Calculated properties

- N atom transfer from adsorbed CH2N(CH2)CH2CH2N to the Al-terminated Ni2Al3(10-11) surface, leaving CH2CH2N(CH2)CH2*: rev-vdW-DF2 length of the breaking C-N bond in the transition state 2.29 Å, abs(ν_imag) at the TS, rigid slab 420 cm^-1, net atomic Bader charges summed over the adsorbate in the transition state -3.75 e, zero-point vibrational energy correction to the forward reaction barrier -0.12 eV
- breakdown of CH3CH(CH)NCHCNC(CH3)CH3 already adsorbed on Co/Si-terminated CoSi2(110) into CH3C(CH3)NCCHN* and CH3CHCH*: rev-vdW-DF2 length of the breaking C-N bond in the transition state 2.01 Å, abs(ν_imag) at the TS, rigid slab 385 cm^-1, net atomic Bader charges summed over the adsorbate in the transition state -2.23 e, zero-point vibrational energy correction to the forward reaction barrier -0.07 eV
- CHNH* → CH* + NH* on the Si-terminated HfSi(210) surface (b < c < a): rev-vdW-DF2 length of the breaking C-N bond in the transition state 1.99 Å, abs(ν_imag) at the TS, rigid slab 561 cm^-1, net atomic Bader charges summed over the adsorbate in the transition state -2.05 e, zero-point vibrational energy correction to the forward reaction barrier -0.11 eV